compound, symmetry, case, functional, remark, result
Al3GaFe4, "Pmmm, #47", -, r2SCAN, doubtful: it includes the strain energy of another functional's geometry, E_form -0.07 eV per atom
Ti3Zr2HfN6, "P2/m, #10", "neutral interstitial C (C_i), 24-atom host supercell", vdW-DF2, -, DOS near E_F (about ±0.4 eV) 0.383 states/eV per atom
güggenite (Cu2MgO3), -, -, PBEsol, -, DOS near E_F (about ±0.4 eV) 0.373 states/eV per atom
NbTaAsP, "Cm, #8", -, PBEsol, -, DOS near E_F (about ±0.4 eV) 0.220 states/eV per atom; mixing energy relative to Nb2AsP and Ta2AsP in the Cm structure -0.553 meV atom⁻¹